We ran transition-state theory on rev-vdW-DF2//r2SCAN+rVV10 on the reaction [C5H6O2]H* + MoO2Cl2 → [C5H6O2]MoOCl2(OH)* at a full inhibitor layer of acetylacetone (enol) (bound by Hacac → C5H7O2* + ½ H2; 2.5 per nm²) on clean (0001) surface of ruthenium (at a gas pressure of 10 Pa, in a 1.57 nm² simulation cell) (remark: not checked against measurements; the product can fall back, so it assumes a further step that takes 1 s; with estimated vibrations) and found that its log10 of the net rate per site in s⁻¹, ignoring competing reactions (250 °C) is 3.9, its log10 of the net rate per site in s⁻¹, ignoring competing reactions (400 °C) is 0.2 and its log10 of the net rate per site in s⁻¹, ignoring competing reactions (550 °C) is -2.2.
When neutral THF loss from gaseous AlBr3(thf) upon electron attachment to give AlBr3⁻ (thf: tetrahydrofuran) is calculated with r2SCAN-D4//ωB97X-D3(BJ) (remark: not checked against measurements), the thermochemical threshold energy at 0 K is -0.12 eV.
When gaseous Hf(vinyl)4⁺ (doublet, rearranged, cation of: tetravinylhafnium) is calculated with ωB97X-D3(BJ), the Hirshfeld charge on the Hf atom is 0.66 e and the Hirshfeld spin population on the Hf atom is 0.27.
When the isolated neutral Cr–Zr diatomic system (ΔE = E_pair − ΣE_atom, lowest electronic state identified) is calculated with scalar-relativistic Hartree-Fock (remark: not checked against measurements), the interaction energy (0.25 Å apart) is 9907.6 eV, the interaction energy (0.3 Å apart) is 6595.2 eV, the interaction energy (0.35 Å apart) is 4397.8 eV, the interaction energy (0.4 Å apart) is 3040.7 eV, the interaction energy (0.45 Å apart) is 2186.6 eV and the interaction energy (0.5 Å apart) is 1607.1 eV.
When the etch step (*O)SiF3 + *Si-F → *O-*Si + SiF4(g) (SiF4 leaving, with a neighbour's F; once the site has reacted with 2 HF) on α-cristobalite SiO2(101) with 4.9 F per nm² (1.63 nm² cell) is calculated with ωB97M-V//r2SCAN+rVV10 (remark: not checked against measurements), the reaction energy (to the adsorbed products, before desorption) is 2.62 eV.
When a freestanding (112)-oriented tetragonal HfO2 (P42/nmc) thin film with a thickness of 8 cation layers (indexing cell 3.6 × 3.6 × 5.2 Å, biaxial strain: +1.5%, adsorbates: none) is calculated with r2SCAN+rVV10 (remark: not checked against measurements; it may have no barrier to the lower form; only metastable), the spacing between cation layers 1 and 2 (counted from the face with the higher vacuum level) is 1.631 Å, the spacing between cation layers 2 and 3 (counted from the face with the higher vacuum level) is 1.806 Å, the spacing between cation layers 3 and 4 (counted from the face with the higher vacuum level) is 1.728 Å, the spacing between cation layers 4 and 5 (counted from the face with the higher vacuum level) is 1.782 Å, the spacing between cation layers 5 and 6 (counted from the face with the higher vacuum level) is 1.731 Å and the spacing between cation layers 6 and 7 (counted from the face with the higher vacuum level) is 1.933 Å.
When interstitial H in amorphous In-Zn-O with an In/Zn atomic ratio of 1/3 (averaged over sites) is calculated with DD-PBE0 + transition-state theory with r2SCAN prefactors (remark: a learned potential made the glass; not checked against measurements; only 7 of 28 sites gave a value; in r2SCAN it would probably ionise first at some sites; a larger cell would probably lower r2SCAN's barrier at most sites), the log10 of the lowest-barrier hop's rate per second (charge -1, from H on metal to a hydroxyl, at 100 °C) is 0.2, the log10 of the lowest-barrier hop's rate per second (charge -1, from H on metal to a hydroxyl, at 250 °C) is 3.9 and the log10 of the lowest-barrier hop's rate per second (charge -1, from H on metal to a hydroxyl, at 400 °C) is 6.0.
We ran DFT (r2SCAN) on an In atom (bonded to 6 O; 3.62 Å from the defect) at interstitial H (charge -1; as a hydroxyl; nearest metals In at 2.6 Å, Ga at 2.7 Å, In at 2.7 Å, In at 3.1 Å and Zn at 3.2 Å) in amorphous InGaZnO_x (In/Ga/Zn molar ratio 10/1/1) (remark: not checked against measurements; a learned potential made the glass; metals trap two of the electrons, and in HSE06 such forms are almost never as stable as charge +1; includes a lasting rearrangement of the glass; without the cell's charged background, about 0.2 eV higher per unit of positive charge; with the core hole its sign may differ) and found that its initial-state In 1s binding-energy shift (relative to its element's mean in the defect-free film) is -0.27 eV and its initial-state In 1s binding-energy shift (relative to the same atom without the defect) is -0.13 eV.
When an O vacancy near the interface of amorphous Al2O3 on amorphous In3GaZn2O8 (2.6 Å into the amorphous In3GaZn2O8 from interface 1, at a site bonded to 3 In + 1 Zn) is calculated with hybrid DFT (HSE06) (remark: one site in one model; shallow levels aren't counted; the defect moves or rebonds away from this site; a lower structure may be missing), the stable charge with the Fermi level at the VBM of amorphous In3GaZn2O8 is 2 e and the stable charge with the Fermi level at the CBM of amorphous In3GaZn2O8 is 0.00 e.
When the gas-phase ion-pair formation e⁻ + InH2(SMe) → InH(SMe)⁺ + H⁻ + e⁻ is calculated with ωB97M-V//ωB97X-D3(BJ) (remark: not checked against measurements), the thermochemical threshold energy at 0 K is 8.94 eV.
We ran ωB97M-V//ωB97X-D3(BJ) on the ZrCl(NH2)2⁺ + NH2 + 2e⁻ channel in electron ionization of gas-phase ZrCl(NH2)3 (remark: not checked against measurements) and found that its thermochemical threshold energy at 0 K is 10.69 eV.
We ran r2SCAN+rVV10 on one N2 molecule on free-standing monolayer h-BN with a triangular nine-atom hole (six B and three N) whose 9 rim atoms each carry one H (activated complex for permeation) (remark: a lower path may be missing) and found that its computed gap between the filled and empty levels at Γ (in a periodic sheet of 96 atoms) is 3.02 eV.